DFT results

formula & space group & theory & remark & formation energy [eV atom⁻¹] \\
\hline
ordered Mg0.4Zn0.6S & R3m, rhombohedral & PBEsol & - & -1.1 \\
Ti6Al2N & P-3m1 & r²SCAN & - & -0.7 \\
AlTaPt2 & Pmm2, orthorhombic & HSE06 & doubtful: it includes the strain energy of another functional's geometry & -0.9 \\
TaSi & Cmcm, orthorhombic & HSE06 & - & -0.5 \\
VMn2 & I4/mmm & revTPSS & - & -0.1 \\
PtNiGe & P4/nmm & r²SCAN+rVV10 & - & -0.4 \\
InBNAs & Amm2, orthorhombic & r²SCAN+rVV10 & - & -0.2 \\
ordered Bi2Te2Se0.5S0.5 & P2/m, monoclinic & HSE06+D3(BJ) & - & -0.3 \\
ordered Mg0.2Cd0.2Zn0.6Se & R3m, rhombohedral & r²SCAN+D3(BJ) & - & -0.9 \\
ordered Ga1.5Al0.5NAs & Cmm2, orthorhombic & revTPSS & doubtful: it includes the strain energy of another functional's geometry & -0.2 \\
ZnInGaTe4 & I-4, tetragonal & PBEsol & - & -0.3 \\
KBaAs & F-43m, cubic & PBEsol+D3(BJ) & - & -0.8 \\